First-principles data

r2SCAN+rVV10 run on BaSr3Si8 in R32 finished: polycrystalline shear modulus in the Voigt-Reuss-Hill approximation = 37.39 GPa, Hill Young's modulus EH = 93.67 GPa, highest zone-center phonon frequency of the computed cell = 407.4 cm-1, mixing energy relative to BaSi2 and SrSi2 in the P4332 structure = 2.681 meV per atom, νH = 0.253, speed of sound (longitudinal, polycrystalline) = 5.558 km/s
PET-MAD-S 1.6 (machine-learned potential) run on HfZr3C3N in Amm2 finished: polycrystalline shear modulus in the Voigt-Reuss-Hill approximation = 162.9 GPa, Hill Young's modulus EH = 390.6 GPa, highest zone-center phonon frequency of the computed cell = 652.8 cm-1, mixing energy relative to HfZr3N4 and HfZr3C4 in the Cmmm structure = -53.81 meV per atom
PET-OMat-S+D3(BJ) (machine-learned potential) run on ZrSnN2Cl2 in C2/m finished: polycrystalline shear modulus in the Voigt-Reuss-Hill approximation = 16.17 GPa, Hill Young's modulus EH = 43.66 GPa, νH = 0.350
PET-OMat-S (machine-learned potential) run on Al3InN4 in P-43m finished: polycrystalline shear modulus in the Voigt-Reuss-Hill approximation = 101.3 GPa, Hill Young's modulus EH = 254.2 GPa, mixing energy relative to InN and AlN in the F-43m structure = 58.62 meV per atom, νH = 0.254, Vickers hardness (empirical model) = 15.30 GPa, speed of sound (longitudinal, polycrystalline) = 8.350 km/s
LDA run on Cd3HgTe4 in P-43m finished: polycrystalline shear modulus in the Voigt-Reuss-Hill approximation = 15.68 GPa, Hill Young's modulus EH = 42.35 GPa, mixing energy relative to CdTe and HgTe in the F-43m structure = 2.750 meV per atom, νH = 0.351, speed of sound (longitudinal, polycrystalline) = 3.201 km/s, S-wave velocity of the polycrystalline material = 1.535 km/s
GFN1-xTB (tight binding) run on Ru3IrO8 in P2/m finished: polycrystalline shear modulus in the Voigt-Reuss-Hill approximation = 70.40 GPa, Hill Young's modulus EH = 185.7 GPa
SevenNet-0 (machine-learned potential) run on Ta3VO8 in C222 (remark: doubtful: it relaxed to a cell whose proportions differ from the given one's by over 8%) finished: polycrystalline shear modulus in the Voigt-Reuss-Hill approximation = 27.61 GPa, Hill Young's modulus EH = 77.45 GPa, highest zone-center phonon frequency of the computed cell = 650.2 cm-1, νH = 0.403, speed of sound (longitudinal, polycrystalline) = 4.734 km/s, S-wave velocity of the polycrystalline material = 1.911 km/s
PBE run on In3Al2PAs4 in R3m finished: polycrystalline shear modulus in the Voigt-Reuss-Hill approximation = 30.70 GPa, Hill Young's modulus EH = 78.10 GPa, second-order elastic constant C11 = 102.6 GPa, second-order elastic constant C12 = 35.98 GPa, second-order elastic constant C13 = 30.48 GPa, second-order elastic constant C33 = 114.7 GPa
EAM (force field) run on Fe3Ni2 in C2/m finished: polycrystalline shear modulus in the Voigt-Reuss-Hill approximation = 86.43 GPa, Hill Young's modulus EH = 228.3 GPa [lab value: Fe0.60Ni0.40 (alloy, Fm-3m): shear modulus = 72 GPa (paramagnetic-state modulus)]
PET-OMat-S (machine-learned potential) run on Ti3Cr2MoN6 in P-6 finished: polycrystalline shear modulus in the Voigt-Reuss-Hill approximation = 119.3 GPa, Hill Young's modulus EH = 308.5 GPa, second-order elastic constant C11 = 400.9 GPa, second-order elastic constant C12 = 214.9 GPa, second-order elastic constant C13 = 115.7 GPa, second-order elastic constant C33 = 537.4 GPa
PET-OMat-S (machine-learned potential) run on PtNiGeSi in Pmn21 finished: polycrystalline shear modulus in the Voigt-Reuss-Hill approximation = 51.94 GPa, Hill Young's modulus EH = 139.6 GPa, highest zone-center phonon frequency of the computed cell = 348.9 cm-1
PBE run on Li2Al2SeS3 in Pm finished: polycrystalline shear modulus in the Voigt-Reuss-Hill approximation = 17.28 GPa, Hill Young's modulus EH = 44.28 GPa, highest zone-center phonon frequency of the computed cell = 551.1 cm-1, mixing energy relative to LiAlS2 and LiAlSe2 in the R3m structure = -14.57 meV per atom